Formula  Space group  Case  Theory  Remark  Isotropic ¹⁷⁷Hf hyperfine coupling a [MHz]  Axial ¹⁷⁷Hf hyperfine coupling b (A∥ = a + 2b) [MHz]
monoclinic HfO2  P21/c  interstitial O, charge +1, spin 1/2, about C1 symmetry, nucleus: Hf with 8 O at 2.08 to 2.28 Å, 2.17 Å from the atom with the most spin  r2SCAN on HSE06 geometries  the isotropic part lacks core polarization  -15.5  -0.41